Simulation summary

harmonic transition-state theory on RPBE//rev-vdW-DF2 gives AlH* → Al* + H* on Al-terminated RuAl(100) a log10 of the forward rate constant in s⁻¹ (200 °C) of 5.2, a log10 of the forward rate constant in s⁻¹ (300 °C) of 6.5, a log10 of the forward rate constant in s⁻¹ (400 °C) of 7.5 and a log10 of the backward rate constant in s⁻¹ (300 °C, per site at unit coverages) of 8.7.